At the r2SCAN+rVV10 level, AgHgMnCl5 (space group #9) shows a mass density of 4.71 g cm⁻³, a formation energy with respect to competing phases of 36 meV/atom and an energy of cohesion of 2.82 eV per atom.